formula; space group; functional; calculated band gap [eV]; lab value
KRhSeS; P3m1; DFT-PBE; 0.90; -
2H-WSe2; P63/mmc; hybrid DFT (HSE06); 1.46; band gap 1.2 eV (layer-type)